DFT results

formula; symmetry; theory; remark; energy of mixing ΔE_mix (reference states: MgInAlSe4 and MgInAlS4, both in space group I-4) [meV atom⁻¹]
monoclinic MgInAlSe2S2; C2; HSE; doubtful: it includes the strain energy of another functional's geometry; 2.875